First-principles data

A Ni-on-Al substitution in zinc blende AlSb was studied in r2SCAN+rVV10 (remark: this charge state isn't settled), where its nickel Bader net charge at a total defect charge of +1 equals -0.07 e. Within r2SCAN, a Ni-on-Y substitution in YAl3N4 (space group Cm, #8) (ordered alloy) is found to have a nickel Bader net charge at a total defect charge of +4 of 0.81 e, a nickel Bader net charge at a total defect charge of +3 of 0.79 e, a nickel Bader net charge at a total defect charge of +2 of 1.13 e, a nickel Bader net charge at a total defect charge of +1 of 1.12 e, a nickel Bader net charge at a total defect charge of 0 of 1.13 e and a nickel Bader net charge at a total defect charge of -1 of 0.97 e. Within r2SCAN, a Ni interstitial in wurtzite ZnO is found to have a nickel Bader net charge at a total defect charge of +2 of 1.14 e, a nickel Bader net charge at a total defect charge of +1 of 0.63 e and a nickel Bader net charge at a total defect charge of 0 of 0.28 e. The added Ni atom (originally bonded to 3 Ni) carrying 2 PF3 on Ni(111) (one adatom) (1.30 nm² surface cell) was studied in r2SCAN+rVV10 (remark: a state may be metastable), where its Ni Bader charge equals -0.01 e, its summed ligand Bader charge equals -0.12 e, its outward relaxation of the Ni atom equals 0.09 angstrom, its shortest Ni–surface bond length equals 2.30 angstrom and its number of bonds anchoring the nickel atom to the surface that remain equals 3. A Ni interstitial in diamond (C) was studied in r2SCAN, where its nickel Bader net charge at a total defect charge of +1 equals 0.68 e and its nickel Bader net charge at a total defect charge of 0 equals 0.61 e. A top Ni atom (originally bonded to 5 Cl) carrying 2 NH3 on NiCl2(10-14) (1.44 nm² cell) was studied in r2SCAN+rVV10, where its Ni Bader charge equals 1.15 e, its summed ligand Bader charge equals 0.24 e, its outward relaxation of the Ni atom equals 0.23 angstrom, its shortest Ni–surface bond length equals 2.38 angstrom and its number of bonds anchoring the nickel atom to the surface that remain equals 4. Within r2SCAN+rVV10, a Ni-on-W substitution in 2H-WS2 is found to have a nickel Bader net charge at a total defect charge of -1 of 0.56 e.